Calculated properties

Formula & Symmetry & Case & Functional & Remark & Result \\
\hline
monoclinic Ga$_2$O$_3$ & - & carbon–carbon defect pair (C$_\text{O}$–C$_\text{O}$), in its lowest form at each charge & HSE & the supercell may bias an open shell's anisotropy; a charge isn't stable at this strain; not checked against measurements & defect level E(+2/+1) − E$_v$, (001) biaxial strain of +2% 2.759 eV \\
4H-SiC & P6$_3$mc & boron dopant on a carbon site (B$_\text{C}$), in its lowest form at each charge & HSE & a charge isn't stable at this strain; not checked against measurements & defect level E(+1/0) − E$_v$, (001) biaxial strain of +2% -0.042 eV \\
α-quartz SiO$_2$ & P3$_2$21 & gold at an interstitial site (Au$_\text{i}$), in its lowest form at each charge & HSE & a doubtful state; it may have changed its form; not checked against measurements & defect level E(+1/-1) − E$_v$, (001) biaxial strain of +2% 4.444 eV \\
wurtzite GaN & P6$_3$mc & fluorine at an interstitial site (F$_\text{i}$), in its lowest form at each charge & HSE & it may have changed its form; not checked against measurements & defect level E(+1/-1) − E$_v$, (001) biaxial strain of +2% 0.572 eV \\
A-La$_2$O$_3$ & - & aluminum–oxygen defect pair (Al$_\text{La}$–O$_\text{i}$), in its lowest form at each charge & HSE & the pair may not be bound; the supercell may bias an open shell's anisotropy; it may have changed its form; not checked against measurements & defect level E(+1/0) − E$_v$, (001) biaxial strain of +2% 1.046 eV \\
HfZrO4 & Pc & C on O's site, an ordered alloy, in its lowest form at each charge & HSE & a charge isn't stable at this strain; not checked against measurements & defect level E(+2/-2) − E$_v$, (001) biaxial strain of +2% 3.033 eV \\
HfO$_2$ & Pca2$_1$ & tungsten dopant on a hafnium site (W$_\text{Hf}$), in its lowest form at each charge & HSE & the supercell may bias an open shell's anisotropy; it may have changed its form; not checked against measurements & defect level E(+2/+1) − E$_v$, (001) biaxial strain of +2% 3.140 eV \\